[r²SCANh] InCrNbO7 (space group P-3): calculated minimum direct energy gap = 3.30 eV, mass density = 4.45 g/cc, energy relative to competing phases = 118 meV per atom